Calculated properties

At the r2SCAN level, TlGaCl5F (P1, #1) shows a highest zone-centre vibration of the computed cell of 440.2 cm⁻¹ and an energy of mixing from TlGaF6 and TlGaCl6 in the R-3 structure of 26.48 meV/atom.

According to r2SCAN, CdZn2SeTe2 (Imm2, #44) has a highest zone-centre vibration of the computed cell of 196.8 cm⁻¹.

At the MACE-MPA-0 (machine-learned potential) level, Ga3AlP2As2 (Cm, #8) shows a highest zone-centre vibration of the computed cell of 406.6 cm⁻¹.

According to r2SCAN, Fr3OBr (P63/mmc, #194) has a highest zone-centre vibration of the computed cell of 308.3 cm⁻¹.

At the PBEsol level, ZrRuCo2C (P4/mmm, #123) shows a highest zone-centre vibration of the computed cell of 793.6 cm⁻¹.

At the r2SCAN level, Lu3InO4F4 (P1, #1) shows a highest zone-centre vibration of the computed cell of 633.9 cm⁻¹ and an energy of mixing from InOF and LuOF in the P21/c structure of 12.72 meV/atom.

At the PBEsol level, SnTe (tin(II) telluride) (Pnma, #62) shows a highest zone-centre vibration of the computed cell of 136.1 cm⁻¹.

According to r²SCAN+D3(BJ), MgSb2F12 (magnesium hexafluoroantimonate) (P-1, #2) has a highest zone-centre vibration of the computed cell of 710.2 cm⁻¹.

At the PET-MAD-S 1.6 (machine-learned potential) level, SrAgZnGa (Cm, #8) shows a highest zone-centre vibration of the computed cell of 195.7 cm⁻¹.

According to PBEsol, CsPbCl3 (cesium lead trichloride) (Cmcm, #63) has a highest zone-centre vibration of the computed cell of 227.8 cm⁻¹.

According to HSE06, Rb2ZrClI5 (I4mm) has a highest zone-centre vibration of the computed cell of 315.0 cm⁻¹.

According to PBEsol, SbGaO3 (Pcca) has a highest zone-centre vibration of the computed cell of 757.4 cm⁻¹.